First-principles data

[r²SCAN] hexagonal AlIn₂GaO₆ (space group P6̄m2, no. 187): electron effective mass = 0.26 m_e
[HSE06] rhombohedral WAl₅ (space group R32, no. 155), ε_[11̄00] = +3.6%, uniaxial: theoretical VBM–CBM gap = 0.0 eV